DFT results

SevenNet-0 (machine-learned potential) predicts that ZnCu2SnTe3Se [Cm] has a shear modulus (Hill average) of 11.91 GPa, a Young's modulus (Hill average) of 32.91 GPa, a Poisson's ratio (Hill average) of 0.382, a longitudinal speed of sound in a polycrystal of 3.307 km/s, a transverse speed of sound in a polycrystal of 1.445 km/s and an elastic Debye temperature of 159.7 K.
MACE-MPA-0 (machine-learned potential) gives RuCuAl4 [R-3m] a shear modulus (Hill average) of 39.32 GPa, a Young's modulus (Hill average) of 104.4 GPa, an elastic constant C11 of 155.9 GPa, an elastic constant C12 of 72.38 GPa, an elastic constant C13 of 68.34 GPa and an elastic constant C33 of 179.8 GPa.